- alpha-quartz SiO2 [P3221], C on O's site next to interstitial Cu, charge +1, spin 1, about C1 symmetry, nucleus: O with 2 Si at 1.65 to 1.66 Å and 1 Cu at 2.11 Å, 3.56 Å from the atom with the most spin: DD-PBE0 on HSE06 geometries (remark: the ground state is unsure; the sign means little, as η is near 1) ¹⁷O nuclear quadrupole coupling e²Qq/h -4.84 MHz
- monoclinic HfO₂, Ni_Hf defect, charge -1, spin 1/2, about C1 symmetry, nucleus: O with 3 Hf at 2.09 to 2.20 Å and 1 Ni at 2.16 Å, 2.16 Å from the atom with the most spin: r2SCAN on HSE06 geometries (remark: the ground state is unsure) ¹⁷O nuclear quadrupole coupling e²Qq/h -1.75 MHz, Voronoi spin population of the atom 0.066 electrons
- ordered Hf₀.₅Zr₀.₅O₂ [Pc], Cu_Hf defect, polar orthorhombic phase, Hf and Zr in alternate (001) planes, charge -2, spin 1/2, about C1 symmetry, nucleus: O with 1 Hf at 2.11 Å, 2 Zr at 2.12 to 2.21 Å and 1 Cu at 2.19 Å, 2.19 Å from the atom with the most spin: r2SCAN on HSE06 geometries ¹⁷O nuclear quadrupole coupling e²Qq/h -0.72 MHz, Voronoi spin population of the atom 0.058 electrons
- θ-Al₂O₃ [C2/m], V_Al defect, charge +1, spin 1, on the Al site with 4 O at a mean 1.77 Å, about C1 symmetry, nucleus: O with 3 Al at 1.76 to 1.84 Å, 7.72 Å from the atom with the most spin: r2SCAN on HSE06 geometries (remark: the state is in doubt) ¹⁷O nuclear quadrupole coupling e²Qq/h 3.88 MHz, Voronoi spin population of the atom 0.028 electrons
- beta-Ga₂O₃, V_Ga–Al_Ga center, charge -1, spin 1, on the Ga site with 4 O at a mean 1.84 Å and the Ga site with 4 O at a mean 1.84 Å, about C2h symmetry, nucleus: O with 4 Ga at 1.88 to 2.10 Å, 2.73 Å from the atom with the most spin, mean of 4 alike: r2SCAN on HSE06 geometries ¹⁷O nuclear quadrupole coupling e²Qq/h -2.15 MHz, Voronoi spin population of the atom 0.031 electrons